DFT results

## C16H14IN3Se2 (space group P1)
rVV10 results
remark: doubtful: the cell isn't fully relaxed
mean electron mass: 3.59 electron masses

## monoclinic C₂H₄P₄ (space group Cc, no. 9)
MGGAC results
remark: doubtful
mean electron mass: 1.73 electron masses

## trigonal PbZn₇O₈ (lead zinc oxide) (space group P3m1, no. 156), +4.5% biaxial strain in (0001), no Poisson relaxation
PBEsol results
mean electron mass: 0.53 electron masses

## bromoform (CHBr₃) (space group P6₃, no. 173), at a pressure of 8 GPa
mBEEF results
mean electron mass: 0.78 electron masses

## orthorhombic GeI₃F (space group Pnma, no. 62), at a pressure of 4.5 GPa
r2SCAN+SOC results
mean electron mass: 0.63 electron masses

## La2ScInO6 (space group C2/m)
HSE06 results
mean electron mass: 0.96 electron masses

## rhombohedral ordered BiAsSe₁.₅Te₁.₅ (space group R3m, no. 160)
r2SCAN+rVV10 results
mean electron mass: 0.15 electron masses

## HfTeHI (space group R3m), +2.25% shear strain between [1-100] and [0001]
HSE06+D3 results
remark: doubtful
mean electron mass: 0.48 electron masses